Calculated properties

Q: What does r2SCAN+rVV10 give for Pb₃ZnS₃Te (R3m, no. 160)?
A: The E_f is -0.6 eV/atom.

Task: estimate the DFT-PBEsol result for In₂GaAlSb₄ (Pmm2, no. 25).
Answer: E_f -0.1 eV/atom

Q: What does hybrid DFT (HSE06) give for B₆Si (R3̄m, no. 166)?
A: The E_f is 0.0 eV/atom.
Experimentally, B6Si (phase not stated) has a formation enthalpy of -122 kJ/mol, or -0.181 eV/atom.

Q: What does PET-MAD-S 1.6 (machine-learned potential) give for NbWMoSi₆ (Fmm2, no. 42)?
A: The E_f is -0.4 eV/atom.

Task: estimate the DFT-PBEsol result for Al₃PAs₂ (Imm2, no. 44).
Answer: E_f -0.5 eV/atom

Task: estimate the DFT (r2SCAN) result for MgNiGa (I4mm, no. 107).
Answer: E_f -0.3 eV/atom

Q: What does PET-OMat-S (machine-learned potential) give for Mg3Zn4Se7 (R3m)?
A: The E_f is -0.9 eV/atom.

Q: What does hybrid DFT (HSE06) give for HfSc₃Ga₄Sb₄ (I4mm, no. 107)?
A: The E_f is -0.5 eV/atom.

Q: What does DFT (r2SCAN) give for Ba₂AlGa₃O₈ (P1, no. 1)?
A: The E_f is -2.7 eV/atom.

Q: What does DFT-PBEsol give for KLuO₂ (P6₃/mmc, no. 194)?
A: The E_f is -2.8 eV/atom.

Task: estimate the DFT (r2SCAN) result for AuCuCoSn (P3m1).
Answer: E_f 0.3 eV/atom

Task: estimate the r2SCAN+SOC result for KCdBiCl₆ (P312, no. 149).
Answer: E_f -1.5 eV/atom